HSE06 hybrid DFT predicts that AlFe2La (#166) (remark: doubtful) has an elastic constant C44 of 15.07 GPa, a Poisson's ratio (Hill average) of 0.282, a longitudinal speed of sound in a polycrystal of 4.288 km/s, a transverse speed of sound in a polycrystal of 2.362 km/s and an elastic Debye temperature of 284.2 K.
vdW-DF-C09 gives SnCu2Zr (#225) an elastic constant C44 of 58.48 GPa, a Poisson's ratio (Hill average) of 0.375, a longitudinal speed of sound in a polycrystal of 4.632 km/s, a transverse speed of sound in a polycrystal of 2.070 km/s and an elastic Debye temperature of 274.6 K.
PET-OMat-S (machine-learned potential) predicts that Al2CuLiSe4 (#121) has an elastic constant C44 of 29.59 GPa, a Poisson's ratio (Hill average) of 0.299, a longitudinal speed of sound in a polycrystal of 4.539 km/s, a transverse speed of sound in a polycrystal of 2.431 km/s and an elastic Debye temperature of 285.8 K.
MACE-MPA-0 (machine-learned potential) predicts that Sn3Ni2 (#164) has an elastic constant C44 of 5.11 GPa, a Poisson's ratio (Hill average) of 0.443, a longitudinal speed of sound in a polycrystal of 3.405 km/s, a transverse speed of sound in a polycrystal of 1.094 km/s and an elastic Debye temperature of 138.0 K.
DFT (PBEsol) gives ScMnFe4 (F-43m) an elastic constant C44 of 96.34 GPa, a largest spin moment on one atom of 3.227 μB, a Poisson's ratio (Hill average) of 0.290, a longitudinal speed of sound in a polycrystal of 6.324 km/s, a transverse speed of sound in a polycrystal of 3.439 km/s and an elastic Debye temperature of 492.3 K.
PET-OMat-S+D3(BJ) (machine-learned potential) gives WSc2Ba3O9 (#164) an elastic constant C44 of 79.55 GPa, a Poisson's ratio (Hill average) of 0.241, a longitudinal speed of sound in a polycrystal of 6.109 km/s, a transverse speed of sound in a polycrystal of 3.568 km/s and an elastic Debye temperature of 486.0 K.
PET-OMat-S (machine-learned potential) gives In4BP2As3 (#160) an elastic constant C44 of 27.15 GPa, a Poisson's ratio (Hill average) of 0.298, a Vickers hardness (empirical estimate) of 4.076 GPa, a longitudinal speed of sound in a polycrystal of 4.342 km/s, a transverse speed of sound in a polycrystal of 2.329 km/s and an elastic Debye temperature of 263.9 K.
MACE-MPA-0 (machine-learned potential) predicts that Zn2AgRu (#123) has an elastic constant C44 of 89.08 GPa, a Poisson's ratio (Hill average) of 0.321, a longitudinal speed of sound in a polycrystal of 4.714 km/s, a transverse speed of sound in a polycrystal of 2.420 km/s and an elastic Debye temperature of 329.6 K.
PET-OMat-S (machine-learned potential) predicts that La2NiPd (P4/mmm) has an elastic constant C44 of 7.09 GPa, a Poisson's ratio (Hill average) of 0.412, a longitudinal speed of sound in a polycrystal of 3.206 km/s, a transverse speed of sound in a polycrystal of 1.237 km/s and an elastic Debye temperature of 145.7 K.
SevenNet-l3i5 (machine-learned potential) predicts that NbHfPb2O6 (#160) has an elastic constant C44 of 61.10 GPa, a Poisson's ratio (Hill average) of 0.327, a longitudinal speed of sound in a polycrystal of 4.682 km/s, a transverse speed of sound in a polycrystal of 2.376 km/s and an elastic Debye temperature of 326.8 K.
PET-OMAD-S (machine-learned potential) gives NbTaN (#129) an elastic constant C44 of 78.32 GPa, a Poisson's ratio (Hill average) of 0.319, a longitudinal speed of sound in a polycrystal of 5.394 km/s, a transverse speed of sound in a polycrystal of 2.780 km/s and an elastic Debye temperature of 394.7 K.
MACE-MPA-0 (machine-learned potential) gives GaCuPdLa (#160) an elastic constant C44 of 20.56 GPa, a Poisson's ratio (Hill average) of 0.327, a longitudinal speed of sound in a polycrystal of 3.645 km/s, a transverse speed of sound in a polycrystal of 1.849 km/s and an elastic Debye temperature of 225.0 K.
MACE-MPA-0 (machine-learned potential) gives potassium orthotungstate (#121) an elastic constant C44 of 2.99 GPa, a Poisson's ratio (Hill average) of 0.432, a longitudinal speed of sound in a polycrystal of 2.907 km/s, a transverse speed of sound in a polycrystal of 1.004 km/s and an elastic Debye temperature of 113.9 K.
DFT (PBEsol) predicts that Lu4C3 (#220) has an elastic constant C44 of 43.32 GPa, a Poisson's ratio (Hill average) of 0.301, a longitudinal speed of sound in a polycrystal of 3.814 km/s, a transverse speed of sound in a polycrystal of 2.034 km/s and an elastic Debye temperature of 273.1 K.
optPBE-vdW gives InCuMg (#216) an elastic constant C44 of 21.57 GPa, a Poisson's ratio (Hill average) of 0.317, a longitudinal speed of sound in a polycrystal of 3.966 km/s, a transverse speed of sound in a polycrystal of 2.053 km/s and an elastic Debye temperature of 248.6 K.
PET-OMAD-S (machine-learned potential) gives V2NbTa3C6 (#156) an elastic constant C44 of 200.8 GPa, a Poisson's ratio (Hill average) of 0.265, a longitudinal speed of sound in a polycrystal of 6.862 km/s, a transverse speed of sound in a polycrystal of 3.878 km/s and an elastic Debye temperature of 591.2 K.
MACE-MPA-0 (machine-learned potential) gives LiAl2NbO6 (R3) an elastic constant C44 of 61.22 GPa, a Poisson's ratio (Hill average) of 0.279, a longitudinal speed of sound in a polycrystal of 7.465 km/s, a transverse speed of sound in a polycrystal of 4.130 km/s and an elastic Debye temperature of 638.9 K.
PET-OMat-S (machine-learned potential) gives Pt2TaMg (#123) an elastic constant C44 of 104.5 GPa, a Poisson's ratio (Hill average) of 0.277, a longitudinal speed of sound in a polycrystal of 4.127 km/s, a transverse speed of sound in a polycrystal of 2.291 km/s and an elastic Debye temperature of 300.4 K.
PET-OMAD-S (machine-learned potential) gives NiIrMo2 (#123) an elastic constant C44 of 167.6 GPa, a Poisson's ratio (Hill average) of 0.289, a longitudinal speed of sound in a polycrystal of 5.784 km/s, a transverse speed of sound in a polycrystal of 3.153 km/s and an elastic Debye temperature of 437.7 K.
PET-MAD-S 1.6+D3(BJ) (machine-learned potential) gives Al6N5P (P31m) an elastic constant C44 of 98.24 GPa, a Poisson's ratio (Hill average) of 0.251, a longitudinal speed of sound in a polycrystal of 10.11 km/s, a transverse speed of sound in a polycrystal of 5.827 km/s and an elastic Debye temperature of 850.5 K.
Stillinger-Weber (force field) gives Cd3HgZn2Te6 (P3m1) an elastic constant C44 of 15.98 GPa, a Poisson's ratio (Hill average) of 0.319, a longitudinal speed of sound in a polycrystal of 3.407 km/s, a transverse speed of sound in a polycrystal of 1.755 km/s and an elastic Debye temperature of 184.5 K.
PET-OMAD-S (machine-learned potential) gives TiNbAlC (P-6m2) an elastic constant C44 of 113.8 GPa, a Poisson's ratio (Hill average) of 0.210, a longitudinal speed of sound in a polycrystal of 7.307 km/s, a transverse speed of sound in a polycrystal of 4.428 km/s and an elastic Debye temperature of 605.6 K.
DFT (PBEsol) gives Ag2CdS4 (I41/a) an elastic constant C44 of 19.16 GPa, a Poisson's ratio (Hill average) of 0.371, a longitudinal speed of sound in a polycrystal of 4.087 km/s, a transverse speed of sound in a polycrystal of 1.849 km/s and an elastic Debye temperature of 230.9 K.
SevenNet-l3i5+D3(BJ) (machine-learned potential) predicts that Li2TeF6 (#162) has an elastic constant C44 of 41.04 GPa, a Poisson's ratio (Hill average) of 0.283, a longitudinal speed of sound in a polycrystal of 4.767 km/s, a transverse speed of sound in a polycrystal of 2.624 km/s and an elastic Debye temperature of 383.4 K.
SevenNet-l3i5 (machine-learned potential) gives InTi4O2S (#187) an elastic constant C44 of 57.45 GPa, a Poisson's ratio (Hill average) of 0.364, a longitudinal speed of sound in a polycrystal of 6.348 km/s, a transverse speed of sound in a polycrystal of 2.936 km/s and an elastic Debye temperature of 414.1 K.
PET-MAD-S 1.6 (machine-learned potential) gives Sn2SiGe3 (P3m1) an elastic constant C44 of 27.95 GPa, a Poisson's ratio (Hill average) of 0.279, a Vickers hardness (empirical estimate) of 4.487 GPa, a longitudinal speed of sound in a polycrystal of 4.369 km/s, a transverse speed of sound in a polycrystal of 2.421 km/s and an elastic Debye temperature of 269.7 K.
PET-OMAD-S (machine-learned potential) gives Al2AsSb (R-3m) an elastic constant C44 of 43.40 GPa, a Poisson's ratio (Hill average) of 0.304, a longitudinal speed of sound in a polycrystal of 4.730 km/s, a transverse speed of sound in a polycrystal of 2.512 km/s and an elastic Debye temperature of 305.9 K.
DFT (PBEsol) gives MgTiAuCu (F-43m) an elastic constant C44 of 83.93 GPa, a Drude plasma energy (mean over directions) of 3.624 eV, a resistivity times mean free path, ρλ (mean over directions) of 15.26 10⁻¹⁶ Ω m², a Poisson's ratio (Hill average) of 0.328, a longitudinal speed of sound in a polycrystal of 4.590 km/s and a transverse speed of sound in a polycrystal of 2.320 km/s.
MACE-MPA-0 (machine-learned potential) predicts that NiZrGe (#189) has an elastic constant C44 of 120.8 GPa, a Poisson's ratio (Hill average) of 0.285, a longitudinal speed of sound in a polycrystal of 5.746 km/s, a transverse speed of sound in a polycrystal of 3.151 km/s and an elastic Debye temperature of 416.2 K.
PET-MAD-S 1.6 (machine-learned potential) gives CdBeSSe (#160) an elastic constant C44 of 24.71 GPa, a Poisson's ratio (Hill average) of 0.316, a longitudinal speed of sound in a polycrystal of 4.565 km/s, a transverse speed of sound in a polycrystal of 2.370 km/s and an elastic Debye temperature of 286.2 K.
DFT (PBEsol) predicts that InIrZrMg (#216) has an elastic constant C44 of 97.13 GPa and a Poisson's ratio (Hill average) of 0.335.
PET-OMat-S (machine-learned potential) gives MnCu4Se4 (#121) an elastic constant C44 of 25.16 GPa, a Poisson's ratio (Hill average) of 0.343, a longitudinal speed of sound in a polycrystal of 3.942 km/s, a transverse speed of sound in a polycrystal of 1.928 km/s and an elastic Debye temperature of 238.5 K.